DFT results

Q: What does r²SCAN give for a (100) slab of Co1 Ir1 Mg1 Ta1 (space group F-43m) (CoIr-terminated, with MgTa beneath)?
A: The E_vac − EF is 4.40 eV.

Task: estimate the r²SCAN result for a (210) slab of Cu1 Te2 (space group Pa-3) (terminated by half a layer of Te, with Cu, 2 Te and Cu beneath).
Answer: E_vac − EF 4.88 eV